Simulation summary

With DFT (PBEsol), we obtain for KRbLi2ZrTe4 (space group P2) a volume of 34 Å³ per atom.

With DFT-LDA, we obtain for Cu4P3Rb (space group No. 166) a volume of 17 Å³ per atom.

With DFT-LDA, we obtain for AlNaP2S6 (space group No. 5) a volume of 20 Å³ per atom.

Calculations on HgInPTe (space group No. 160) (+1.5% biaxial strain parallel to (10-10)) with DFT (r2SCAN) yield a volume of 31 Å³ per atom.

Calculations on Al2N4ScY (space group No. 12) with DFT (r2SCAN) yield a volume of 11 Å³ per atom.

With HISS, we obtain for CrWPt2 (space group C2/m) (remark: doubtful) a volume of 15 Å³ per atom.

With vdW-DF3-opt1, we obtain for Cd5S4SnTe2 (space group No. 156) a volume of 29 Å³ per atom.

With PET-OMAD-S (machine-learned potential), we obtain for HfN2TiZr (space group No. 160) a volume of 13 Å³ per atom.